First-principles data

- Al4Ga2AuLa [P4/mmm], mercury-for-gallium substitution, 1 out of 8: HSEsol density of states within about 0.4 eV of the Fermi energy 0.193 states/eV per atom
- A15 V3Ge [Pm-3n], molybdenum-for-vanadium substitution, 16.7% Mo doping: LDA (VWN) density of states within about 0.4 eV of the Fermi energy 1.139 states/eV per atom
- ZrGe2Si3N8 [Imm2], neutral Zr-on-Ge antisite, 28-atom cell, from the pure elements: SCAN (remark: doubtful: it includes the strain energy of another functional's geometry) ΔEf -2.54 eV
- CdPb4S5 [I4], (110) face, 12.9 Å slab: r2SCAN+rVV10+SOC (remark: doubtful: it includes the strain energy of another functional's geometry) E_surf 0.38 J/m2
- ZrPt6Ag [P4/mmm], neutral Pt vacancy (next to 2 Ag, 8 Pt and 2 Zr), 32-atom cell, from the pure elements: MS2 (remark: doubtful: it includes the strain energy of another functional's geometry) ΔEf 1.98 eV
- CuNiLa2Ge2 [P-6m2], (11-20) face, 8.3 Å slab: r2SCAN nearest-neighbor distance averaged over all atoms 2.569 Å, film thickness (nucleus to nucleus) 6.462 Å, smallest interatomic separation 2.345 Å
- MgNiAu6 [P4/mmm]: PBEsol length of lattice vector a 5.666 Å, c lattice constant 4.018 Å
- RuV8 [I4/mmm], chromium-for-vanadium substitution (next to 2 Ru and 6 V), 1 out of 24: r2SCAN+rVV10 density of states within about 0.4 eV of the Fermi energy 1.143 states/eV per atom